DFT results

At the PBEsol on r2SCAN+rVV10 geometries level, a vacuum-separated ZrO₂ (100) slab containing 6 cation planes and constructed from the antipolar orthorhombic structure (space group Pbca) (Miller indices referred to a 10.1 × 5.3 × 5.1 Å cell, NH substituted for O, 1 per 27 Å² surface cell on each side) (remark: not checked against measurements; sensitive to the arrangement of H) shows a magnitude of the difference between its faces' vacuum levels of 0.00 eV.
According to r2SCAN on r2SCAN+rVV10 geometries, a free-standing (100) slab of tetragonal (P42/nmc) Hf₀.₅Zr₀.₅O₂ with 8 cation layers (1 NH-for-O substitution(s) per 37 Å² surface cell on each side, layer-by-layer Hf/Zr ordering, indices of the 3.6 × 3.6 × 5.2 Å bulk cell) (remark: not checked against measurements; the film left that phase as it relaxed, and what it became depends on the search; sensitive to the arrangement of H) has a magnitude of the difference between its faces' vacuum levels of 0.00 eV.
According to r2SCAN on r2SCAN+rVV10 geometries, an unsupported 8-cation-layer HfO₂ (110) slab cleaved from the cubic Fm-3m phase (2 H₂O(ads) per side per cell, cell area 36 Å²) (remark: not checked against measurements; the film left that phase as it relaxed, and what it became depends on the search; sensitive to the arrangement of H) has a magnitude of the difference between its faces' vacuum levels of 0.01 eV.